1. Rh3Tl2NaO8 (R3m): r2SCAN colour CIELAB (L*) 55, colour CIELAB (a*) 1, colour CIELAB (b*) -10, colour CIELAB (C*) 10
2. GaV3Ta2 (R-3m): r2SCAN colour CIELAB (L*) 81, colour CIELAB (a*) -1, colour CIELAB (b*) 5, colour CIELAB (C*) 5
3. Al2Rh3Mn (P-3m1): r2SCAN colour CIELAB (L*) 75, colour CIELAB (a*) -1, colour CIELAB (b*) 3, colour CIELAB (C*) 3
4. Heusler Ni2HfAl (Fm-3m): r2SCAN colour CIELAB (L*) 71, colour CIELAB (a*) -9, colour CIELAB (b*) 6, colour CIELAB (C*) 11